compound	case	theory	remark	result
amorphous SiO2 with 4.1 F per nm²	etch step (*O)2SiF2 + H2O(g) → (*O)SiF2(OH) + *OH (H2O breaking the Si-O back bond), at the Si that starts bonded to F at 1.56, F at 1.58, O at 1.60 and O at 1.61 Å, whose 1.61 Å bond breaks, 1.45 nm² cell	r2SCAN+rVV10	one patch of a glass that a learned potential made; one site of one small amorphous model; the surface is metastable, as it has a lower form	length of the new Si-O bond in the product 1.62 Å; length of the new O-H bond in the product 0.97 Å
Si(100)-(2×1), with one H on each dimer atom	reaction Si-H* + Hf(MeCp)2Me(OMe) → Si-OMe* + HfH(MeCp)2Me (Hf(MeCp)2Me(OMe) = methoxo(methyl)bis(methylcyclopentadienyl)hafnium), 1.18 nm² cell	r2SCAN+rVV10	-	length of the new Si-O bond in the product 1.65 Å
OH-covered a-InGaZnO4 with 6.9 OH nm⁻²	reaction O-H* + SiMe3(NMe2) → O-SiMe3* + HNMe2 (first ligand exchange), slab model with a 1.16 nm² lateral cell	r2SCAN+rVV10	one patch of a glass that a learned potential made	length of the new Si-O bond in the product 1.67 Å
amorphous Al2O3 film surface with an areal OH density of 7.2/nm²	reaction SiH2Cl2 → SiH2Cl* + Cl*, 1.11 nm² of surface per supercell	r2SCAN+rVV10	a product has no bond to the surface, and might desorb; one patch of a glass that a learned potential made; other bonds change too; the slab has a lower form	length of the new Si-O bond in the product 1.61 Å; length of the new Cl-Al bond in the product 2.66 Å